At the r2SCAN meta-GGA level, a Se-on-O substitution (Se_O) (5-fold site) in O₅Ti₄ (space group I4/m, tetragonal) (1 of 20 replaced) shows a D(E) averaged from about 0.4 eV below to about 0.4 eV above E_F of 0.458 states/eV per atom. At the HSE06 hybrid DFT level, Ag4Sn2Se5 (space group R-3m) shows a D(E) averaged from about 0.4 eV below to about 0.4 eV above E_F of 0.399 states/eV per atom. At the HSE06 hybrid DFT level, a neutral Cu-site vacancy (V_Cu) in CuNi₃Ti₂ (space group P-3m1, trigonal) (supercell size: 36 atoms) shows a D(E) averaged from about 0.4 eV below to about 0.4 eV above E_F of 0.624 states/eV per atom. According to TM, Rh₂SnY (space group P4/mmm, tetragonal) has a D(E) averaged from about 0.4 eV below to about 0.4 eV above E_F of 0.600 states/eV per atom. At the HSEsol level, an Y-on-Ta substitution (Y_Ta) in Hf₂S₄Se₂Ta (space group P3m1, trigonal) (1 of 4 replaced) shows a D(E) averaged from about 0.4 eV below to about 0.4 eV above E_F of 0.154 states/eV per atom. According to optB88-vdW, an O-on-N substitution (O_N) (site 2 of 2) in beta-ditantalum nitride (O doping level: 16.7%) has a D(E) averaged from about 0.4 eV below to about 0.4 eV above E_F of 0.447 states/eV per atom. At the r2SCAN meta-GGA level, a Ni-on-Fe substitution (Ni_Fe) (next to 8 Co and 6 Fe) in Co₅Fe₆Pt (space group P-3m1, trigonal) (1 of 18 replaced) shows a D(E) averaged from about 0.4 eV below to about 0.4 eV above E_F of 0.607 states/eV per atom, a spin polarisation in the vicinity of the Fermi level of -55.17 %, a total spin moment m_s of the cell of 81.85 μB and a largest single-site spin moment (m_max) of 3.192 μB. According to HSE06 hybrid DFT, In substituting for Au in AuCu2Zn (space group I4/mmm) (1 in 8) has a D(E) averaged from about 0.4 eV below to about 0.4 eV above E_F of 0.246 states/eV per atom. At the GGA-PBEsol level, a neutral Ru vacancy (next to 6 Ru and 8 Ti) in ScTi2Ru3 (space group P4/mmm) (54-atom cell) shows a D(E) averaged from about 0.4 eV below to about 0.4 eV above E_F of 0.434 states/eV per atom. According to r2SCAN+SOC, a neutral Hf-site vacancy (V_Hf) (site 1 of 2) in Hf₂N₅TiZr₂ (space group I4mm, tetragonal) (supercell size: 50 atoms) has a D(E) averaged from about 0.4 eV below to about 0.4 eV above E_F of 0.324 states/eV per atom. According to rMS-RPBEl, an Os-on-Fe substitution (Os_Fe) in B2 iron monosilicide (Os doping level: 12.5%) has a D(E) averaged from about 0.4 eV below to about 0.4 eV above E_F of 0.289 states/eV per atom. According to r2SCAN meta-GGA, CePd2Al2 (space group Cmme) has a D(E) averaged from about 0.4 eV below to about 0.4 eV above E_F of 0.901 states/eV per atom, a spin polarisation in the vicinity of the Fermi level of 22.26 % and a largest single-site spin moment (m_max) of 0.921 μB. At the GGA-PBEsol level, Pt substituting for Ag (site 2 of 8) in Ag8CuIn5 (space group P3m1) (12.5% Pt) shows a D(E) averaged from about 0.4 eV below to about 0.4 eV above E_F of 0.342 states/eV per atom. At the DFT-LDA level, Ti substituting for Hf (site 2 of 3) in Hf3Ta2NbC6 (space group P3m1) (1 in 9) shows a D(E) averaged from about 0.4 eV below to about 0.4 eV above E_F of 0.262 states/eV per atom. According to r2SCAN+rVV10, PdNiTe (space group Pnma) has a D(E) averaged from about 0.4 eV below to about 0.4 eV above E_F of 0.476 states/eV per atom. At the r2SCAN meta-GGA level, famatinite (Cu₃S₄Sb) shows a D(E) averaged from about 0.4 eV below to about 0.4 eV above E_F of 0.235 states/eV per atom. According to GGA-PBEsol, a Nb-on-Ti substitution (Nb_Ti) in AlCoMoTi (space group F-43m, cubic) (Nb doping level: 25%) has a D(E) averaged from about 0.4 eV below to about 0.4 eV above E_F of 1.218 states/eV per atom, a spin polarisation in the vicinity of the Fermi level of -2.69 % and a largest single-site spin moment (m_max) of 1.360 μB. At the DFT-LDA level, plutonium dihydride (space group Fm-3m, cubic) (remark: not the ground state) shows a D(E) averaged from about 0.4 eV below to about 0.4 eV above E_F of 1.926 states/eV per atom, a spin polarisation in the vicinity of the Fermi level of 84.17 % and a largest single-site spin moment (m_max) of 5.031 μB. At the r2SCAN meta-GGA level, BrTe₁₁Ti₁₅ (space group Cm, monoclinic) shows a D(E) averaged from about 0.4 eV below to about 0.4 eV above E_F of 0.806 states/eV per atom. According to HSE06 hybrid DFT, an O-on-N substitution (O_N) (3-fold site) in h-ditungsten trinitride (1 of 24 replaced) has a D(E) averaged from about 0.4 eV below to about 0.4 eV above E_F of 0.245 states/eV per atom. According to r2SCAN meta-GGA, a Ge-on-In substitution (Ge_In) in Cu₁₇In₂ (space group R-3m, rhombohedral) (1 of 4 replaced) has a D(E) averaged from about 0.4 eV below to about 0.4 eV above E_F of 0.325 states/eV per atom. According to r2SCAN meta-GGA, CdGaInZr₅ (space group Ima2, orthorhombic) has a D(E) averaged from about 0.4 eV below to about 0.4 eV above E_F of 1.088 states/eV per atom and a mixing energy relative to Zr₅GaCd₂ and Zr₅GaIn₂ in the I4/mcm structure of -1.055 meV per atom. According to r2SCAN-L, a neutral Hf-on-Pd antisite in SrHfPd2 (space group P4/mmm) (32-atom cell) has a D(E) averaged from about 0.4 eV below to about 0.4 eV above E_F of 0.711 states/eV per atom. According to SOGGA, a Mo-on-Ru substitution (Mo_Ru) in C₂MnRuY (space group I-4m2, tetragonal) (1 of 5 replaced) has a D(E) averaged from about 0.4 eV below to about 0.4 eV above E_F of 0.643 states/eV per atom, a spin polarisation in the vicinity of the Fermi level of -11.21 %, a total spin moment m_s of the cell of 4.135 μB and a largest single-site spin moment (m_max) of 0.974 μB. At the r2SCAN meta-GGA level, an Ag-on-Rh substitution (Ag_Rh) in PtRh₂Sc (space group P4/mmm, tetragonal) (Ag doping level: 6.25%) shows a D(E) averaged from about 0.4 eV below to about 0.4 eV above E_F of 0.815 states/eV per atom. According to HSE06 hybrid DFT, neutral antisite In on the Ba sublattice (In_Ba) in Ba₂InPd₃ (space group R-3m, rhombohedral) (supercell size: 24 atoms) has a D(E) averaged from about 0.4 eV below to about 0.4 eV above E_F of 0.388 states/eV per atom. At the GGA-PBEsol level, LaMg₅Y₂ (space group Fmmm, orthorhombic) shows a D(E) averaged from about 0.4 eV below to about 0.4 eV above E_F of 0.808 states/eV per atom. At the GGA-PBEsol level, a Cd-on-Al substitution (Cd_Al) (5-fold site) in Al₃AuLa₂Zn₄ (space group P-4m2, tetragonal) (1 of 12 replaced) shows a D(E) averaged from about 0.4 eV below to about 0.4 eV above E_F of 0.505 states/eV per atom. At the HSE06 hybrid DFT level, a Lu-on-Sc substitution (Lu_Sc) (site 2 of 2) in BiC₂Sc₄Zn (space group P-6m2, hexagonal) (1 of 16 replaced) shows a D(E) averaged from about 0.4 eV below to about 0.4 eV above E_F of 0.406 states/eV per atom. According to rVV10, a neutral S-on-Se antisite in NbSnS2Se2 (space group P-3m1) (24-atom cell) has a D(E) averaged from about 0.4 eV below to about 0.4 eV above E_F of 0.357 states/eV per atom. According to r2SCAN meta-GGA, Al substituting for Ru in Sr2TiRuO6 (space group Fm-3m) (1 in 4) (remark: doubtful) has a D(E) averaged from about 0.4 eV below to about 0.4 eV above E_F of 0.186 states/eV per atom. At the r2SCAN+SOC level, neutral antisite Pd on the Ru sublattice (Pd_Ru) in Pd₃Pt₄Ru (space group I4/mmm, tetragonal) (supercell size: 32 atoms) shows a D(E) averaged from about 0.4 eV below to about 0.4 eV above E_F of 1.335 states/eV per atom.